Computed values

* orthorhombic CuGa [No. 62]: r2SCAN meta-GGA ε″ (interband, 3 eV) 16, ε″ (interband, 5 eV) 5.4
* trigonal ScZrAu2Zn2 [No. 164]: r2SCAN meta-GGA ε″ (interband, 0.5 eV) 51, ε″ (interband, 0.75 eV) 41, ε″ (interband, 1 eV) 32, ε″ (interband, 1.25 eV) 19, ε″ (interband, 1.5 eV) 18, ε″ (interband, 2 eV) 18
* Hf2SnP [R3m]: r2SCAN meta-GGA Fermi-level density of states 0.36 per eV per atom
* orthorhombic Sr3Rh6Bi5 [No. 59]: r2SCAN meta-GGA resistivity–mean free path product along the worst axis 73.3 ×10⁻¹⁶ Ω m²